Computed values

TiNbCrMn in F-43m by r2SCAN meta-GGA -> reflectance (450 nm) 56 %, reflectance (550 nm) 56 %, reflectance (633 nm) 54 %, reflectance (650 nm) 53 %
K2Pd2NpSe4 in C2/m by r2SCAN+rVV10 -> resistivity times mean free path along worst axis 364 ×10⁻¹⁶ Ω m², spin polarisation of current -2 %
β-zinc oxalate by r2SCAN meta-GGA -> elastic constant (C46) -1.1 GPa
monoclinic Mn2Te3 in P21/m by r2SCAN meta-GGA -> bulk modulus 37 GPa